Calculated properties

reaction cyclo[CCCHCHCHCH]* → cyclo[CCCCHCHCH]* + H* on Si-terminated tetragonal WSi2(112) precovered with 14.5 Si per nm², slab cell with a surface area of 1.24 nm² | rev-vdW-DF2 (remark: this method missed its lab check on clean surfaces' barriers; the barrier may be far too high, as the path may not begin at the reactant's lowest pose; the surface itself rearranges; the search may have missed a lower arrangement of the layer) | energy of the transition state less that on the clean surface, both relative to the gas: -0.11 eV
SiO$_2$(101) (α-cristobalite, 4.9 single silanols/nm²), band of the O-H stretch of weakly hydrogen-bonded OH bonded to Si (the lower in wavenumber of 2 such; 3 modes per cell) at the reacting site before the step O-SiMe3* + Al2Me6 → O-Al2Me5* + SiMe4 (earlier: SiMe3(NMe2) binds at O-H and loses NMe2 as HNMe2), 1.6 nm² per periodic cell | DFT (PBEsol) (remark: such values missed their lab check in r2SCAN+rVV10) | harmonic wavenumber (intensity-weighted mean): 3489 cm-1
reaction HfCp(NH)Cl3* → HfCpCl3* + NH* on Hf/N-terminated HfN(100) | r2SCAN+rVV10//rev-vdW-DF2 (remark: this method puts whole depositions too far uphill) | reaction energy (each species adsorbed separately): 1.42 eV
amorphous InZnO_x (In/Zn = 2/1), In atom (neighbours O at 2.03, 2.10 and 2.14 Å; nearest metal In at 3.08 Å; 2.28 Å from the defect) with the most spin in its sphere at an O vacancy holding one H (charge 0; as H on metal; the missing O was bonded to 3 In; nearest metals In at 1.8 Å, In at 2.3 Å, In at 2.3 Å, Zn at 3.1 Å and In at 3.5 Å) | HSE06 on r2SCAN geometries (remark: a learned potential made the glass; it may ionize in a larger cell; this form is never the stable one in HSE06) | net s spin on the atom (in its PAW sphere): 0.087 electrons | net p spin on the atom (in its PAW sphere): 0.063 electrons | net d spin on the atom (in its PAW sphere): 0.007 electrons
diamond-cubic Ge, substitutional C next to substitutional Sn, C_3v configuration in the 0 charge state, lattice constants fixed at measured values | HSE06 hybrid DFT | mean distance from C to 3 Ge neighbours (for the defect's C, 64-site cell, one k-point): 2.076 Å
the gas-phase protolysis WO(CH3O)2F2 + CH3OH → WO(CH3O)3F + HF | PW6B95-D3(BJ)//ωB97X-D3(BJ) (remark: the same calculation in ωB97M-V missed its lab check on activation energies; the saddle lies below the separated products) | activation enthalpy at 298 K (from separated reactants, singlet path): -8.0 kJ/mol
Rh(CH$_2$CHCH$_2$)(CO)$_2$* + O* → Rh(CH$_2$CHCH$_2$)(CO)* + CO$_2$* on Rh(111) predosed to 7.9 O per nm², slab cell with a surface area of 1.01 nm² | harmonic transition-state theory on optB88-vdW//rev-vdW-DF2 (remark: the same calculation in rev-vdW-DF2 missed its lab check on clean surfaces' barriers; the layer rearranges into a higher form than its reference, and a lower one may exist; the search may have missed a lower arrangement of the layer; may be too fast, as any rise to the separated fragments isn't counted) | log10 of the forward rate constant in s⁻¹ (200 °C, per site at unit coverages): -1.1 | log10 of the forward rate constant in s⁻¹ (300 °C, per site at unit coverages): 1.4 | log10 of the forward rate constant in s⁻¹ (400 °C, per site at unit coverages): 3.2
nitrided SiO$_2$ layer on the basal faces of 4H-SiC, Si atom (bonded to 2 N at 1.78 to 1.82 Å and 2 C at 1.92 to 1.95 Å; 2.5 Å from the defect's centre; 1.3 Å into the 4H-SiC from the interface at the C face (000-1) of 4H-SiC) at an O vacancy (charge 0; 0.6 Å into the amorphous SiO2 from the interface at the C face (000-1) of 4H-SiC) in a stack | HSE06 ΔSCF (remark: atoms' shifts narrowly missed their lab check; one small model of the interface; a lower structure may be missing; the frozen core made Si's shifts 12% too large in test molecules) | core-level Si 2p binding-energy shift (relative to the same atom without the defect): 0.34 eV
H⁺ release from aqueous [Co(C$_3$H$_2$O$_4$)(H$_2$O)$_4$]⁺ to form dissolved [Co(C$_3$H$_2$O$_4$)(OH)(H$_2$O)$_3$], ligand, in any protonation state: malonate | r2SCAN-D4/SMD//B3LYP-D4 with no outer waters and a literature proton hydration energy (remark: the same calculation in ωB97M-V/SMD missed its lab check; the method's mean absolute error on like measurements is 4.0 log units) | pKa at 25 °C: 2.3
cubic diamond (C), substitutional Pd, total magnetic moment 1 μB for q = +1 and 2 μB for q = 0 | HISS (remark: the spin is unsure; this method missed its lab check) | transition level above valence band (+1/0): 2.51 eV | transition level below conduction band (+1/0): 3.51 eV
bare, unpassivated (110) GaAs, surface As atom (bonded to 3 Ga, and to W of the adsorbate; 0.3 Å below the adsorbate-free surface's top heavy atom) beside the adsorbed product of the step WF6 → WF5* + F*, adsorbed at an areal density of 0.74/nm² | r2SCAN ΔSCF on r2SCAN+rVV10 geometries (remark: its lab check passed, but had no case like this; its calibration, in a metal, may not carry over; the product may have lower forms; less sure, as electrons probably drifted into a level that the hole pulls down) | core-level As 3d5/2 binding energy (from the vacuum level of the adsorbate-free surface, calibrated to one measured line): 45.91 eV
reaction Al(iPr-amd)(C2H5)* → Al(iPr-amd)* + C2H5* on Al-terminated NiAl(100), iPr-amd: N,N'-diisopropylacetamidinate | harmonic transition-state theory on r2SCAN+rVV10//rev-vdW-DF2 (remark: the same calculation in rev-vdW-DF2 missed its lab check on barriers; the barrier may be far too high, as the top wasn't joined to the reactant; no saddle, as the path falls straight to the products) | log10 of the forward rate constant in s⁻¹ (200 °C): 1.4 | log10 of the forward rate constant in s⁻¹ (300 °C): 3.8 | log10 of the forward rate constant in s⁻¹ (400 °C): 5.5 | log10 of the backward rate constant in s⁻¹ (300 °C, per site at unit coverages): 2.6
the reaction H2* + F* → HF* + H* on Al/Rh-terminated RhAl(110) precovered with 9.9 F per nm², 1.01 nm² cell | harmonic transition-state theory on RPBE//rev-vdW-DF2 (remark: the surface itself rearranges; it may split as it lands; the layer rearranges into a lower form than its reference; the layer has a lower arrangement that the search missed; the barrier may be too high, as the path starts above the reactants' lowest state; the search may have missed a lower arrangement of the layer; may include a further rebuilding of the surface; only an estimate, as no saddle converged) | log10 of the forward rate constant in s⁻¹ (200 °C, per site at unit coverages): 3.6 | log10 of the forward rate constant in s⁻¹ (300 °C, per site at unit coverages): 5.2 | log10 of the forward rate constant in s⁻¹ (400 °C, per site at unit coverages): 6.4
ZrHfO$_4$ (P$\bar{1}$, No. 2), Cd substitutional on Zr, ordered alloy, chemical potentials referenced to the elemental phases | HSE06 hybrid DFT (remark: a hybrid suits this metal reservoir poorly; not checked against measurements) | formation energy with Fermi level in mid gap: 8.37 eV | most stable charge with Fermi level in mid gap: -2 e | formation energy with Fermi level at valence band top (charge +1): 10.21 eV | formation energy with Fermi level at valence band top (charge 0): 11.30 eV | formation energy with Fermi level at valence band top (charge -2): 13.82 eV
2H-AlN, C substitutional on N next to a Ge substitutional on Al, charge +1, spin 1/2, about Cs symmetry, nucleus: N with 4 Al at 1.89 to 1.91 Å, 3.02 Å from the atom with the most spin, mean of 2 alike | HSE06 hybrid DFT | isotropic ¹⁴N hyperfine coupling a: 4.86 MHz | axial ¹⁴N hyperfine coupling b (A∥ = a + 2b): 2.89 MHz | quadrupole coupling eQVzz/h of ¹⁴N: 0.28 MHz | field-gradient asymmetry η: 0.45 | net spin on the atom (in its Voronoi cell): 0.052 electrons | net s spin on the atom (in its PAW sphere): 0.003 electrons
amorphous InZnO_x (In/Zn = 5/1), O atom (bonded to 3 In; to 4 In without the defect; 3.32 Å from the defect) at interstitial H (charge -1; as a hydroxyl; nearest metals In at 2.6 Å, In at 3.0 Å, In at 3.0 Å, In at 3.3 Å and In at 3.3 Å) | LAK on r2SCAN geometries (remark: such values missed their lab check; a learned potential made the glass; the structure isn't a minimum in HSE06; it may ionize in a larger cell; metals trap two of the electrons, and in HSE06 such forms are almost never as stable as charge +1; includes a lasting rearrangement of the glass) | quadrupole coupling C_Q of ¹⁷O: -2.18 MHz